First-principles data

DD-r2SCAN run on monoclinic HfO2, O vacancy neighboring Lu at the Hf position, in its lowest form at each charge (remark: not checked against measurements) finished: relaxation volume (charge 0) = 2.9 Å³